## H-free amorphous silicon oxycarbide with 9 at.% C (Si₄₂C₁₀O₆₄ model), reaction Si-C + H2S → Si-SH + H-C of one molecule with one Si-C bond, single site chosen for low TS energy, bond length: 1.94 Å, attacked Si coordination: 3 O + 1 C, leaving C coordination: 4 Si, angles to the bond at that C: 106°, 110°, 114°
PBE0-D3(BJ) on r2SCAN+rVV10 geometries results
remark: the same calculation in r2SCAN+rVV10 missed its lab check on reaction energies; the glass is a bond-switching model
ΔE_rxn (vs. free molecule + empty glass, negative = favourable): -0.43 eV

## CH₃CH₂CH₃(a) → CH₃CH₂CH₂(a) + H(a) on the Al-terminated (100) face of NiAl
r2SCAN+rVV10//rev-vdW-DF2 results
remark: not checked against measurements
reaction energy with each species adsorbed separately: -0.68 eV

## reaction WH2Cp2* + O* → WH2(Cp)* + cyclo[CH(O)CHCHCHCH]* on W(110)
optB88-vdW//rev-vdW-DF2 results
remark: this method puts whole depositions too far uphill; an adsorbate's ring lies on the surface, and has nearly left its metal
reaction energy with each species adsorbed separately: 1.19 eV

## the reaction CH3C(CH2)CH3* → CH3C(CH)CH3* + H* on Mo/Si-terminated tetragonal MoSi2(110)
RPBE//rev-vdW-DF2 results
remark: not checked against measurements
reaction energy with each species adsorbed separately: 0.23 eV

## the reaction CH3CH2OH* → CH3CHOH* + H* on Rh(111) precovered with 1.9 (MeCp) per nm², 1.57 nm² cell
optB88-vdW//rev-vdW-DF2 results
remark: not checked against measurements
reaction energy with each species adsorbed separately: 0.00 eV

## dissociation of Ni(CH₃C(O)CHC(CH₂)O)* into Ni* and CH₃C(O)CHC(CH₂)O* on Al-terminated Ni₂Al₃(101̄1)
optB88-vdW//rev-vdW-DF2 results
remark: this method puts whole depositions too far uphill
reaction energy with each species adsorbed separately: -0.72 eV

## H/Ge(110) at a coverage of one H on every top-layer Ge atom, etch step (*Ge)(*GeH)2GeF + F2(g) → (*Ge)(*GeH)GeF2 + *GeHF (F2 breaking the Ge-Ge chain bond), 1.36 nm² slab model
HSE06-D3(BJ)//r2SCAN+rVV10 results
remark: not checked against measurements; the molecule's second half may instead land elsewhere or escape
energy change on forming the product from the separated reactants: -5.45 eV

## a-SiO₂ at a surface coverage of 4.1 OH/nm², reaction O-H* + O-InCl2* → (O)2InCl* + HCl (later ligand exchange; following O-H* + InCl3 → O-InCl2* + HCl; the grafted In is bonded to one O and one OH of the surface), lateral cell size 1.45 nm²
HSE06-D3(BJ)//r2SCAN+rVV10 results
remark: not checked against measurements; may be largely strain; one patch of a glass that a learned potential made
reaction energy ΔE with the products at infinite separation: 1.70 eV
reaction energy with the products still adsorbed: 1.44 eV
ΔE for desorption of the volatile product: 0.26 eV

## Si0.5Ge0.5(100)-(2×1), with one Cl on each dimer atom, etch step (*Ge)SiCl3 + Cl(g) → *Ge• + SiCl4(g) (Cl• breaking the last Si-Ge back bond, from the Si side; once the site has reacted with 2 Cl2), at a site where one Si atom starts bonded to Cl at 2.07, Cl at 2.07, Cl at 2.09, Cl at 2.68, Ge at 2.55 Å, 1.22 nm² cell
r2SCAN+rVV10 results
remark: not checked against measurements; includes the strain of a crowded layer; one random arrangement of the alloy; other bonds change too; without the halogen atom's spin-orbit coupling
ΔE_rxn (separated reactants → separated products): -4.36 eV
reaction energy before product desorption, relative to the separated reactants: -4.68 eV

## conversion of the ring species cyclo[CH₂CH₂CH₂CH₂CHCH]* to cyclo[CH₂CH₂CH₂CHCHCH]* with release of H* onto Ir(100)
optB88-vdW//rev-vdW-DF2 results
remark: not checked against measurements
reaction energy with each species adsorbed separately: -0.53 eV

## As₂Se₃ in non-crystalline form, reaction As-Se + NH3 → As-NH2 + H-Se of one molecule with one As-Se bond, lowest value found among bonds of this type
r2SCAN+rVV10 results
remark: this method missed its lab check on reaction energies; a learned potential made the glass
ΔE_rxn (vs. free molecule + empty glass, negative = favourable): 0.40 eV

## dissociation of adsorbed Si₂H₆ into SiH₃SiH₂* and H* on Si-terminated TaSi₂(101̄2) bearing 7.9 CH₃ per nm², lateral cell area: 1.53 nm²
r2SCAN+rVV10//rev-vdW-DF2 results
remark: not checked against measurements; the surface itself rearranges; an adsorbed state may be short-lived; it may split as it lands; the layer rearranges into a higher form than its reference, and a lower one may exist; the layer has a lower arrangement that the search missed
reaction energy with each species adsorbed separately: -1.46 eV

## non-crystalline SiOₓ of composition x = 1.75 (Si₄₀O₇₀ cell), reaction Si-Si + NH3 → Si-NH2 + H-Si of one molecule with one Si-Si bond, at one 2.37 Å Si–Si bond selected for a low-lying TS, attacked centre linked to 3 O and 1 Si, leaving centre to 3 O and 1 Si with its back bonds at 107°, 110° and 112° to that bond
r2SCAN on r2SCAN+rVV10 geometries results
remark: the same calculation in r2SCAN+rVV10 missed its lab check on reaction energies; the glass is a bond-switching model
ΔE_rxn (vs. free molecule + empty glass, negative = favourable): -0.49 eV

## the reaction SiClI* → SiI* + Cl* on Si-terminated HfSi(210) (axes b < c < a)
RPBE//rev-vdW-DF2 results
remark: not checked against measurements
reaction energy with each species adsorbed separately: -0.38 eV

## a-SiO₂ (1 OH per 6 Si, Si₃₆O₇₅H₆ supercell), reaction Si-O + HBr → Si-Br + H-O of one molecule with one Si-O bond, one bond chosen as representative, 1.61 Å long, coordination 4 O at the attacked Si and 2 Si at the leaving O, angle at that O 156°
rev-vdW-DF2 on r2SCAN+rVV10 geometries results
remark: the same calculation in r2SCAN+rVV10 missed its lab check on reaction energies; the glass is a bond-switching model
ΔE_rxn (vs. free molecule + empty glass, negative = favourable): 1.01 eV

## dissociation of adsorbed SiFN(CH₃)₂ into adsorbed N(CH₃)₂ and SiF on Ni/Si-terminated NiSi(010) (lattice parameters b < a < c)
RPBE//rev-vdW-DF2 results
remark: not checked against measurements
reaction energy with each species adsorbed separately: 0.15 eV

## pristine MgO(100) surface, ligand transfer O* + Hacnac → O-H* + acnac* (acnac = 4-iminopent-2-en-2-olate), which hands acnac to a top Mg atom (originally bonded to 5 O), A = 1.41 nm² per surface cell
ωB97M-V//r2SCAN+rVV10 results
remark: not checked against measurements; the ligand ends on another atom
energy of the product relative to the separated reactants: -0.85 eV

## Al(N(CH₃)₂)2Cl(ad) → Al(N(CH₃)₂)Cl(ad) + N(CH₃)₂(ad) on RuAl(110) (Al/Ru-terminated)
optB88-vdW//rev-vdW-DF2 results
remark: this method puts whole depositions too far uphill
reaction energy with each species adsorbed separately: 0.45 eV

## reaction Co(acac)3* → Co(acac)2* + acac* on Si-terminated CoSi2(111) precovered with 4.0 Si per nm², 1.49 nm² cell, acac: acetylacetonate
optB88-vdW//rev-vdW-DF2 results
remark: this method puts whole depositions too far uphill; the surface itself rearranges
reaction energy with each species adsorbed separately: -1.35 eV

## the reaction Co(tmeda)Cl* + AlH3Cl* → CoH(tmeda)Cl* + AlH2Cl* on Al/Co-terminated CoAl(110), tmeda: tetramethylethylenediamine
RPBE//rev-vdW-DF2 results
remark: this method puts whole depositions too far uphill; the program warned about an electronic state
reaction energy with each species adsorbed separately: -0.95 eV

## hydroxylated m-HfO₂(001) with 7.6 bridging OH per nm², reaction O-H* + O-AlMe2* → (O)2AlMe* + CH4 (later ligand exchange; following O-H* + AlMe3 → O-AlMe2* + CH4; the grafted Al is bonded to two O and one OH of the surface), lateral cell size 1.06 nm²
HSE06-D3(BJ)//r2SCAN+rVV10 results
remark: not checked against measurements; other bonds change too
reaction energy ΔE with the products at infinite separation: -0.85 eV
reaction energy with the products still adsorbed: -1.13 eV
ΔE for desorption of the volatile product: 0.28 eV

## amorphous HfAl2O5, reaction Al-O + H2 → Al-H + H-O of one molecule with one Al-O bond, at one 1.79 Å bond picked as typical, with the attacked Al bonded to 4 O, and the leaving O to 2 Al and 2 Hf at angles of 107°, 109° and 110° to the bond
r2SCAN on r2SCAN+rVV10 geometries results
remark: the same calculation in r2SCAN+rVV10 missed its lab check on reaction energies; a learned potential made the glass; other bonds change too; the search is unsure in glasses with a metal; the attacked bond doesn't fully break
ΔE_rxn (vs. free molecule + empty glass, negative = favourable): 2.12 eV

## OH/NH-terminated β-Si₃N₄(0001) (6.0 OH/nm², 6.0 NH/nm²), etch step (*N)SiF3 + HF(g) + H2O(g) → *NH + H2O(g) + SiF4(g) (HF breaking the last Si-N back bond, with H2O as the proton's relay; once the site has reacted with 2 HF), 1.50 nm² slab model
RPBE//r2SCAN+rVV10 results
remark: not checked against measurements; the reference surface relaxed to a lower form; the surface is metastable, as it has a lower form
ΔE (separated reactants → separated products): -1.20 eV
energy of the adsorbed products relative to the separated reactants: -1.19 eV
total desorption energy of the two gaseous products: -0.01 eV

## pristine (111) facet of bixbyite-phase Y₂O₃, etch step *YBr + HBr(g) → *YBr-Br + H (on 1 O) (HBr splitting its H-Br bond; once the site has reacted with 1 HBr), 1.94 nm² slab model
RPBE//r2SCAN+rVV10 results
remark: not checked against measurements
energy change on forming the product from the separated reactants: -1.01 eV

## the reaction CH2CCH2* + O* → CH2CCH* + OH* on Pt(111)
RPBE//rev-vdW-DF2 results
remark: not checked against measurements
reaction energy with each species adsorbed separately: 0.00 eV

## (110) surface of NiF₂, ligand transfer F* + AlCl(CH3)2 → Cl* + AlF(CH3)2, which hands Cl to a top Ni atom (originally bonded to 5 F), A = 1.20 nm² per surface cell
HSE06-D3(BJ)//r2SCAN+rVV10 results
remark: not checked against measurements; the ligand ends on another atom
ΔE_rxn (separated reactants → separated products): -0.54 eV

## the reaction Mo(OH)Cl4* → MoOCl4* + H* on Si-terminated Mo5Si3(110)
r2SCAN+rVV10//rev-vdW-DF2 results
remark: this method puts whole depositions too far uphill
reaction energy with each species adsorbed separately: -0.09 eV

## reaction N2H4* → 2 NH2* on Ru(0001) precovered with 1.3 cod per nm², 1.59 nm² cell, cod: 1,5-cyclooctadiene
r2SCAN+rVV10//rev-vdW-DF2 results
remark: not checked against measurements
reaction energy with each species adsorbed separately: -1.91 eV

## Mo(NH₂)Cl₅* dissociation to MoCl₅* + NH₂* on β-Mo₂N(001) (Mo/N termination)
rev-vdW-DF2 results
remark: this method puts whole depositions too far uphill
reaction energy with each species adsorbed separately: -2.37 eV

## Cp_ad → CHCHCHCHCH_ad reaction on the (111) face of Cu
rev-vdW-DF2 results
remark: not checked against measurements
reaction energy with each species adsorbed separately: 1.50 eV

## CH₃CH₂OH(ad) → CH₃CH₂O(ad) + H(ad) on Mo(110) with toluene precoverage 1.1 nm⁻², lateral cell area: 1.75 nm²
rev-vdW-DF2 results
remark: not checked against measurements
reaction energy with each species adsorbed separately: -1.65 eV

## otherwise H-terminated Ge(001)-(2×1), reaction Cl* + H* → HCl(g) (recombinative desorption) at neighbouring atoms of two dimers in one row (Ge-Cl and Sn-H), lateral cell area of 2.56 nm²
RPBE//r2SCAN+rVV10 results
remark: not checked against measurements
reaction energy with products at infinite separation: 1.24 eV